Experiment gives Bi2GeO5 (orthorhombic, Cmc21) an optical gap of 3.35 eV (powder, nanostructure, from absorption edge near 370 nm, nanosheet microflowers, UV-vis diffuse reflectance). Calculations on Bi2GeO5 (Cmc2_1) with HSE06 yield a calculated Eg^dir of 3.87 eV, a density ρ of 7.96 g/cm^3 and an E_hull (compound itself excluded from the hull) of 20 meV/atom.
With r2SCAN, we obtain for a (02-21)-oriented Na4Tl4Al6Si6O24BrF surface (R3) a surface formation energy of 1.08 J/m^2.
Calculations on CaO2 (Pa-3) (gap: G0W0) with derived from HSE06, and from the Bethe-Salpeter equation (on r2SCAN's bands, from G0W0's gap), with any spin-orbit correction yield a first bright exciton energy with spin-orbit correction of 4.56 eV.
With PBEsol, we obtain for the (105) surface of Ta2Nb2Re3 (I4/mmm) a surface formation energy of 3.46 J/m^2.
With HSE06, we obtain for LiAlW2Si3N8 (P2_1/m) a calculated Eg^dir of 2.72 eV and a calculated band-gap energy (incl. SOC) of 2.63 eV.
With r2SCAN, we obtain for Pa5Ni4In (P4/m) a magnetization M of 0.00 μB/atom.
Calculations on BaPb4O5 (P4/n) with HSEsol yield an ion-clamped dielectric constant of 4.93, a wavenumber of the lowest optical phonon at the Γ point of 36 cm⁻¹ and a max. Gamma-point phonon frequency (incl. LO/TO splitting) of 514 cm⁻¹.
With r2SCAN, we obtain for Tm5Mg2S8 (I4/mmm) (remark: 4f moments left out) a magnetization M of 0.00 μB/atom.